DFT results

| formula | case | method | remark | result |
|---|---|---|---|---|
| aminated m-HfO2(001) with 3.8 bridging NH2/nm² and 3.8 bridging OH/nm² | O atom (bonded to O, and to N of the surface) of intact adsorbed O3, surface concentration Γ = 0.95 nm⁻² | r2SCAN ΔSCF on r2SCAN+rVV10 geometries | not checked against measurements; the surface is metastable, as it has a lower form; at best metastable, as a reacted form is lower; a bond of the surface opens; less sure, as electrons probably drifted into a level that the hole pulls down | O 1s BE shift (reference: O attached to O in O3 vapor) -3.25 eV; screening contribution to the O 1s binding energy shift vs. O bonded to O in gaseous O3 -2.30 eV |
| amorphous ZrO2 on an amorphous Al2O3 substrate | O atom (bonded to 3 Al at 1.76 to 1.90 Å; 2.6 Å from the defect's centre; 3.0 Å into the amorphous Al2O3 from the interface) at interstitial H (charge -1; 3.1 Å into the amorphous Al2O3 from the interface) in a stack | r2SCAN ΔSCF on HSE06 geometries | atoms' shifts narrowly missed their lab check; one small model of the interface; includes a wider rearrangement of the stack; includes this model's interface dipole | O 1s CLS vs. mean BE inside defect-free a-ZrO2 0.74 eV |